Simulation summary

palmierite-type barium orthovanadate, iron incorporated on the vanadium sublattice (Fe_V)
functional: r2SCAN with HSE06 band edges
remark: further charges may be stable
PL band width W(300 K) for hole capture by the -1 state: 0.68 eV